Calculations on Ba4Bi2S (space group I4/mmm) with AM05 yield a hole mass (harmonic mean over directions) of 0.423 m_e and a highest zone-centre vibration of the computed cell of 276.2 cm⁻¹.